When the Cd–Mn complex (Cd_Ga–Mn_Ga) in wurtzite GaN (P6₃mc, No. 186) (charge 0, spin 3/2, about Cs symmetry, nucleus: Ga with 4 N at 1.94 to 1.95 Å, 3.22 Å from the atom with the most spin, mean of 2 alike) is calculated with PBEsol on HSE06 geometries (remark: the isotropic part lacks core polarization), the isotropic hf interaction constant a of ⁶⁹Ga is 26.4 MHz and the ⁶⁹Ga anisotropic hyperfine parameter b (A∥ = a + 2b) is 1.97 MHz.